Calculated properties

NaAuF₄ (sodium gold fluoride) (C2/m) | DFT-PBEsol | maximum zone-centre phonon frequency ω_max of the modelled cell 587.9 cm^-1
BiLaRb₂S₃Te (Pm) | CAM-B3LYP | maximum zone-centre phonon frequency ω_max of the modelled cell 255.7 cm^-1 | E_mix (ref. Rb₂LaBiTe₄ and Rb₂LaBiS₄, both P2/m) 7.766 meV per atom
PbGe₂ (lead germanide) (C2/m) | MACE-MPA-0 (machine-learned potential) | maximum zone-centre phonon frequency ω_max of the modelled cell 231.5 cm^-1
Ca2Mg2SnGe (Imma) | DFT-r2SCAN | maximum zone-centre phonon frequency ω_max of the modelled cell 292.6 cm^-1 | E_mix (ref. CaMgSn and CaMgGe, both P4/nmm) 14.58 meV per atom